{"formula": "cubic CoSi2", "sg": "#225", "case": "fluorite-type structure, under a constant hydrostatic tension of 2 GPa, in tension along [100], other stresses relaxed, stress and strain counted from the hydrostatic state", "xc": "r²SCAN", "remark": "not checked against measurements; run without spin, though a magnetic state lies lower at the highest stress; approximate; only a few wavevectors were tested", "true stress at the first instability (by a soft phonon) [GPa]": 14.4, "engineering tensile strain at the first instability [%]": 14.4}
{"formula": "hexagonal ZnO", "sg": "#186", "case": "wurtzite structure, in shear on (11-20) along [0001], other stresses relaxed", "xc": "r²SCAN", "remark": "not checked against measurements; approximate; only a few wavevectors were tested", "true stress at the first instability (an elastic one) [GPa]": 9.84, "engineering shear strain at the first instability [%]": 27.3}
{"formula": "cubic TiN", "sg": "#225", "case": "in shear on (111) along [-1-12], other stresses relaxed", "xc": "r²SCAN", "remark": "not checked against measurements; approximate; only a few wavevectors were tested", "true stress at the first instability (by a soft phonon) [GPa]": 26.4, "engineering shear strain at the first instability [%]": 15.5}
{"formula": "cubic RuAl", "sg": "#221", "case": "in shear on (123) along [11-1], other stresses relaxed", "xc": "r²SCAN", "remark": "not checked against measurements; run without spin, though a magnetic state lies lower at the highest stress; approximate; only a few wavevectors were tested", "true stress at the first instability (by a soft phonon) [GPa]": 18.1, "engineering shear strain at the first instability [%]": 18.2}
{"formula": "trigonal SiO2", "sg": "#152", "case": "α-quartz structure, in tension along [0001], other stresses relaxed", "xc": "r²SCAN", "remark": "not checked against measurements; approximate; only a few wavevectors were tested", "true stress at the first instability (by a soft phonon) [GPa]": 80.7, "engineering tensile strain at the first instability [%]": 46.4}
{"formula": "Ir", "sg": "Fm-3m", "case": "under a constant hydrostatic tension of 2 GPa, in tension along [100], other stresses relaxed, stress and strain counted from the hydrostatic state", "xc": "r²SCAN", "remark": "not checked against measurements; approximate; only a few wavevectors were tested", "true stress at the first instability (by a soft phonon) [GPa]": 40.1, "engineering tensile strain at the first instability [%]": 10.7}
{"formula": "tetragonal MoSi2", "sg": "#139", "case": "C11b structure, in tension along [111], other stresses relaxed", "xc": "r²SCAN", "remark": "not checked against measurements; approximate; only a few wavevectors were tested", "true stress at the first instability (by a soft phonon) [GPa]": 37.0, "engineering tensile strain at the first instability [%]": 12.1}
{"formula": "cubic CdTe", "sg": "#216", "case": "in tension along [100], other stresses relaxed", "xc": "r²SCAN", "remark": "not checked against measurements; approximate; only a few wavevectors were tested", "true stress at the first instability (an elastic one) [GPa]": 10.7, "engineering tensile strain at the first instability [%]": 30.0}
{"formula": "W", "sg": "Im-3m", "case": "in compression along [111], other stresses relaxed", "xc": "r²SCAN", "remark": "not checked against measurements; approximate; only a few wavevectors were tested", "true stress at the first instability (an elastic one) [GPa]": 164.0, "engineering compressive strain at the first instability [%]": 17.5}
{"formula": "cubic Al", "sg": "#225", "case": "in shear on (111) along [-1-12], other stresses relaxed", "xc": "r²SCAN", "remark": "not checked against measurements; approximate; only a few wavevectors were tested", "true stress at the first instability (by a soft phonon) [GPa]": 6.39, "engineering shear strain at the first instability [%]": 16.9}
{"formula": "cubic GaAs", "sg": "#216", "case": "in compression along [111], other stresses relaxed", "xc": "r²SCAN", "remark": "not checked against measurements; approximate; only a few wavevectors were tested", "true stress at the first instability (an elastic one) [GPa]": 24.9, "engineering compressive strain at the first instability [%]": 19.9}